| compound | space group | system | theory | remark | CBM depth below vacuum [eV] |
|---|---|---|---|---|---|
| Mo2SeTe3 | Cm | sheet, 3 layers | rVV10 | doubtful | 4.61 |
| KAs2 | C2/m | (110) surface, 13.7 Å film | r2SCAN+D3(BJ)-ATM | - | 3.19 |
| NiSiSe | - | (100) film, about 8 Å thick, with S for the outermost Se | r2SCAN | - | 4.70 |
| Mo2S3Te | No. 10 | isolated sheet, 1L nanosheet | N12-SX | doubtful | 4.29 |
| Cl6Cs2MnTl(110) surface | No. 225 | 7.5 Å slab | PBEsol | - | 5.21 |
| LaAgF4 | P4/mmm | (101) surface, 6.6 Å film | r2SCAN | - | 2.85 |
| cadmium(II) oxide(10-10) surface | No. 194 | 10.0 Å slab | HSE06 | - | 4.37 |
| AsITe | No. 11 | isolated sheet, 1L nanosheet | PBEsol+D3(BJ) | - | 4.30 |
| GeO4Si(001) surface | No. 113 | 11.2 Å slab | LDA | - | 5.62 |
| AsCuTe3(110) surface | No. 36 | 12.4 Å slab | r2SCAN+D4+SOC | - | 4.25 |
| Cd3O2S(010) surface | No. 9 | 5.7 Å slab | r2SCAN | - | 4.48 |
| YScN2 | I41/amd | (001) surface, 7.0 Å film | rev-vdW-DF2 | - | 3.19 |